HSE06 run on tetragonal GeSi₃ (P4̄m2), antimony on the germanium site (Sb_Ge) (remark: further charges may be stable) finished: ε(1+/0) − E_v = 0.90 eV, donor ionization energy (1+/0) = 0.03 eV
r2SCAN+rVV10 with HSE06 band edges run on tetragonal InZn₂AgTe₄ (I4̄2m), silver antisite on the zinc site (Ag_Zn) finished: acceptor ionization energy (0/1−) = 0.05 eV, E_c − ε(0/1−) = 1.48 eV
HSE06 run on low quartz (silica), defect pair of zirconium on the silicon site and the copper interstitial (Zr_Si–Cuᵢ) (remark: the host may rearrange around Zr_Si–Cu_i(-1); the host may rearrange around Cu_i(-1)) finished: pairing energy (Zr_Si⁰ + Cuᵢ¹⁻ -> (Zr_Si–Cuᵢ)¹⁻, energy cost of separating the pair) = 0.94 eV
r2SCAN run on MgO, Schottky pair, rock-salt (remark: not checked against measurements) finished: formation energy for well-separated, fully charged defects = 6.85 eV
r2SCAN with HSE06 band edges run on cubic Sn₄Zn₃BaO₁₂ (Im3̄), barium vacancy (V_Ba) (remark: further charges may be stable) finished: ε(1−/2−) − E_v = 0.97 eV, E_c − ε(1−/2−) = 1.99 eV
HSE06 run on β-gallium oxide (C2/m), defect pair of beryllium on the gallium site and nitrogen on the oxygen site (Be_Ga–N_O) (remark: Be_Ga–N_O(+6) has rearranged away from the named sites; the host may rearrange around Be_Ga–N_O(+6); Be_Ga–N_O(+6) may not be converged; shallow levels aren't counted) finished: max. stable charge state = 6 e
r2SCAN run on (111) cubic AlIrTiMg surface (F4̄3m), terminated by Mg over Al and, on the other side, terminated by Ti over Ir finished: average surface energy = 2.00 J/m^2, mean surface stress (f_xx + f_yy)/2 (tension positive) = 3.1 N/m
r2SCAN run on ScMnFe (Imma), (011) surface, ending in Fe over Sc finished: vacuum work function = 3.47 eV
r2SCAN+rVV10 run on triclinic GeTeSe (P1) finished: energy above the convex hull = 65 meV per atom, cohesive energy E_c = 3.20 eV/atom, density ρ = 5.13 g/cm^3, formation energy with SOC = -0.108 eV/atom [experiment: GeTeSe (β): density = 5.2 g/cm³ (phase obtained by shock compression)]
r2SCAN run on YMg2Co (P-1), (010) surface, ending in Mg over MgCo finished: change in distance of the outermost Mg atoms from the slab midplane on relaxation = -0.25 angstrom
r2SCAN+rVV10 run on tetragonal Hg₂Mg₃Se₅ (I4̄m2) finished: atomic volume = 27.2 Å³ per atom
r2SCAN with HSE06 band edges run on monoclinic CuSi₂P₃ (Cc), silicon antisite on the phosphorus site (Si_P), Wyckoff site 4a, (x, y, z) = (0.12, 0.25, 0.88), atomic chemical potentials minimizing the defect formation energy finished: E_form (E_F at midgap) = 0.49 eV
HSE06 run on α-Al2O3 (R-3c), La on Al's site (remark: shallow levels aren't counted) finished: max. stable charge state = 2 e, lowest charge at which the defect is stable = 0 e
r2SCAN with HSE06 band edges run on marcasite-type iron diselenide, fluorine on the selenium site (F_Se), at the defect's most favorable μ limit finished: E_form (E_F at midgap) = 2.33 eV
r2SCAN with HSE06 band edges run on monoclinic YSr₂SbO₆ (P2₁/c), tungsten on the antimony site (W_Sb) (remark: further charges may be stable) finished: acceptor ionization energy (0/1−) = 4.76 eV, E_c − ε(0/1−) = 1.01 eV
r2SCAN+rVV10 run on (010) orthorhombic Hg₄Se₃S surface (Pmn2₁), terminated by Hg₂SeS over Hg₂Se₂ finished: change in distance of the outermost Hg atoms from the slab midplane on relaxation = -0.68 angstrom, change in distance of the outermost S atoms from the slab midplane on relaxation = 0.18 angstrom, change in distance of the outermost Se atoms from the slab midplane on relaxation = 0.29 angstrom